r2SCAN gives LaZnPO (R-3m) an elastic stiffness C11 of 181 GPa, an elastic stiffness C12 of 68.5 GPa, an elastic stiffness C13 of 53.9 GPa, an elastic stiffness C33 of 173 GPa, an elastic stiffness C44 of 48.1 GPa and an elastic stiffness C14 of 2.4 GPa.
r2SCAN predicts that GaPt2Y2 (C2/c) has an elastic stiffness C46 of 9.7 GPa.
r²SCAN+rVV10 gives CdTe3Zn2 (Cc) an elastic stiffness C11 of 81.1 GPa, an elastic stiffness C12 of 35.6 GPa, an elastic stiffness C13 of 29.7 GPa, an elastic stiffness C22 of 81.7 GPa, an elastic stiffness C23 of 30.0 GPa and an elastic stiffness C33 of 85.2 GPa.
r2SCAN gives BaF7GaZn (P2_1/c) an elastic stiffness C11 of 91.6 GPa, an elastic stiffness C12 of 46.0 GPa, an elastic stiffness C13 of 52.2 GPa, an elastic stiffness C22 of 142 GPa, an elastic stiffness C23 of 48.1 GPa and an elastic stiffness C33 of 96.1 GPa.
r²SCAN+U predicts that O6ScTaV2 (R3) has an elastic stiffness C15 of 5.4 GPa.
r2SCAN gives Ag3Al8Ca3 (Immm) an elastic stiffness C11 of 137 GPa, an elastic stiffness C12 of 45.7 GPa, an elastic stiffness C13 of 31.2 GPa, an elastic stiffness C22 of 109 GPa, an elastic stiffness C23 of 46.2 GPa and an elastic stiffness C33 of 121 GPa.
r²SCAN+U predicts that AgCo3NiO8 (C2/m) has an elastic stiffness C44 of 29.6 GPa, an elastic stiffness C55 of 9.4 GPa, an elastic stiffness C66 of 87.6 GPa, an elastic stiffness C15 of -3.1 GPa, an elastic stiffness C25 of -2.8 GPa and an elastic stiffness C35 of -8.4 GPa.
r²SCAN+rVV10 predicts that C12H28N4O2P2 (P-1) has an elastic stiffness C44 of 7.4 GPa, an elastic stiffness C55 of 5.6 GPa, an elastic stiffness C66 of 5.9 GPa, an elastic stiffness C14 of -0.2 GPa, an elastic stiffness C15 of 1.9 GPa and an elastic stiffness C16 of 2.5 GPa.
r2SCAN gives S6Ta3V (P6_322) an elastic stiffness C11 of 234 GPa, an elastic stiffness C12 of 58.1 GPa, an elastic stiffness C13 of 45.5 GPa, an elastic stiffness C33 of 165 GPa and an elastic stiffness C44 of 75.0 GPa.
r2SCAN predicts that AuCrPd4 (C2/m) has an elastic stiffness C11 of 257 GPa, an elastic stiffness C12 of 137 GPa, an elastic stiffness C13 of 111 GPa, an elastic stiffness C22 of 249 GPa, an elastic stiffness C23 of 115 GPa and an elastic stiffness C33 of 274 GPa.
r²SCAN+rVV10 gives C14H10N6 (P-1) an elastic stiffness C44 of 5.5 GPa, an elastic stiffness C55 of 4.3 GPa, an elastic stiffness C66 of 8.1 GPa, an elastic stiffness C14 of 0.9 GPa, an elastic stiffness C15 of -1.6 GPa and an elastic stiffness C16 of 0.3 GPa.
r²SCAN+rVV10 gives BiLa4Se2Sn (P2/m) an elastic stiffness C46 of 19.7 GPa.